DFT results

Cl atom transfer from adsorbed SiCl2CH3 to the Si-terminated NiSi2(111) surface, leaving SiClCH3* / rev-vdW-DF2 / transition-state Si–Cl bond length for the bond being broken 2.32 Å / magnitude of the imaginary vibrational wavenumber at the saddle point, slab kept rigid 85 cm⁻¹ / Bader charge on the adsorbate in the transition state (net) -0.16 e / ZPE(TS) − ZPE(reactant state) -0.02 eV
Hf3Cu4Si4 (Immm), r2SCAN structure, axes a < b < c / LAK / ρλ along the a axis at constant λ 22.3 ×10⁻¹⁶ Ω m² / ρλ along the b axis at constant λ 13.3 ×10⁻¹⁶ Ω m² / ρλ along the c axis at constant λ 19.8 ×10⁻¹⁶ Ω m² / resistivity scaling figure of merit ρλ (constant-λ approximation, from orientation-averaged σ) 17.6 ×10⁻¹⁶ Ω m²
surface reaction SiHI* → SiI* + H* on the Si-terminated PtSi(011) surface (axes b < a < c) / r²SCAN+rVV10//rev-vdW-DF2 (remark: not checked against measurements) / ΔE_rxn (species adsorbed separately) -0.61 eV
clean (0001) surface of ruthenium, reaction Ta(NMe2)5 → C10H29N5Ta* + H* (by C-H scission; Ta(NMe2)5 = pentakis(dimethylamido)tantalum) at a full inhibitor layer of acetylacetone (enol) (bound by Hacac → C5H7O2* + ½ H2; 2.5 per nm²), less one molecule per cell,, 1.57 nm² supercell / optB88-vdW//r²SCAN+rVV10 (remark: not checked against measurements) / apparent activation energy relative to the separated reactants -0.27 eV / activation energy from the adsorbed state 1.00 eV / ΔE‡ shift of the TS level by the inhibitor (inhibited − uninhibited, best site on each) 1.04 eV